Task: estimate the r²SCAN+rVV10 result for kesterite AZTS.
Answer: magnetization M 0.00 μ_B/atom

Q: What does r²SCAN+rVV10 give for Ag2CdSnTe3S (No. 8)?
A: The magnetization M is 0.00 μ_B/atom.

Task: estimate the r²SCANh result for CaPdTeO6 (P-31c).
Answer: magnetization M 0.00 μ_B/atom

Task: estimate the r²SCAN+rVV10 result for Cd4SiS6 (No. 9).
Answer: magnetization M 0.00 μ_B/atom

Task: estimate the DFT (r2SCAN) result for tetragonal lanthanum orthovanadate (No. 141).
Answer: magnetization M 0.00 μ_B/atom

Q: What does r²SCAN+rVV10 give for the sodium platinum telluride NaPt2Te3 (No. 164)?
A: The magnetization M is 0.00 μ_B/atom.

Q: What does DFT (r2SCAN) give for HfMnSi (Pnma)?
A: The magnetization M is 0.00 μ_B/atom.

Task: estimate the DFT (r2SCAN) result for the sodium copper antimonide NaCu3Sb2 (No. 166).
Answer: magnetization M 0.00 μ_B/atom

Task: estimate the HSE06+D3 result for Cu2ZnGeSe2S2 (No. 31).
Answer: magnetization M 0.00 μ_B/atom

Q: What does DFT-PBEsol give for the titanium manganese boride TiMn2B4 (No. 71)?
A: The magnetization M is 0.53 μ_B/atom.

Task: estimate the DFT (r2SCAN) result for the lutetium iron silicide LuFe10Si2 (No. 12).
Answer: magnetization M 1.84 μ_B/atom

Task: estimate the optB86b-vdW result for SnGeS2 (No. 26).
Answer: magnetization M 0.00 μ_B/atom

Q: What does r²SCAN+rVV10 give for the strontium gallium oxide Sr5Ga6O14 (No. 14)?
A: The magnetization M is 0.00 μ_B/atom.

Task: estimate the r²SCAN+rVV10 result for tin tetraiodide (No. 14).
Answer: magnetization M 0.00 μ_B/atom

Q: What does DFT (r2SCAN) give for the nickel silicide Ni4Si (No. 87) (remark: the magnetic order is undecided)?
A: The magnetization M is 0.00 μ_B/atom.

Q: What does DFT (r2SCAN) give for Zr2Cu2Si3 (Cmcm)?
A: The magnetization M is 0.00 μ_B/atom.